First-principles data

CuGa2Si4O12 in C2 was studied in r²SCAN+U+rVV10, where its energy of formation equals -2.57 eV/atom.
Within r2SCAN, InAl2N3 in P6_1 is found to have an energy of formation of -1.09 eV/atom.
Mg8IrAu7Sn8 in F-43m was studied in r2SCAN, where its energy of formation equals -0.47 eV/atom.
Within r2SCAN, NaCu4O5 in I4/m (nonmagnetic calculation) is found to have an energy of formation of -0.78 eV/atom.